Computed values

PET-MAD-S 1.6 (machine-learned potential) predicts that Zn$_7$S$_2$Te$_5$ (R3m) has a lowest ω$_{opt}$(Γ) (< 0 if imaginary) of 26.73 cm-1, an average lattice thermal conductivity at 300 K of 7.631 W/(m K), a lattice contribution to the thermal conductivity normal to the c axis at 300 K of 8.012 W/(m K), a c-axis lattice thermal conductivity at 300 K of 6.869 W/(m K) and a mean κ$_{lat}$ of the monoisotopic crystal at T = 300 K of 7.828 W/(m K).
PET-MAD-S 1.6 (machine-learned potential) predicts that ordered Cs$_{0.5}$K$_{0.5}$Br (R$\bar{3}$m) (under 1 GPa) has a lowest ω$_{opt}$(Γ) (< 0 if imaginary) of 67.70 cm-1.